First-principles data

With PET-OMAD-S (machine-learned potential), we obtain for a two-dimensional structure of Ge2P2Te (remark: doubtful: it includes the strain energy of another functional's geometry) a formation energy of 0.17 eV per atom. With PBE, we obtain for ordered Sn0.5Ge0.5Se (No. 8) a density of 5.628 g/cm³, a mean distance to the nearest neighbour of 2.739 Å, a lattice constant a of 7.401 Å, a lattice constant b of 4.115 Å, a lattice constant c of 7.149 Å and a β of the conventional cell of 108.8 °. Calculations on a two-dimensional structure of VS2 (vanadium disulfide) with PBEsol yield a magnetic moment of 0.22 μB per atom. With r2SCAN, we obtain for ordered Hf0.25Zr0.25Ti0.5Si0.5Ge0.5 (No. 6) (superlattice with a 2 + 2 repeat) a density of 7.082 g/cm³, a mean distance to the nearest neighbour of 2.576 Å, a lattice constant a of 6.812 Å, a lattice constant b of 3.758 Å, a lattice constant c of 10.39 Å and a β of the conventional cell of 90.25 °.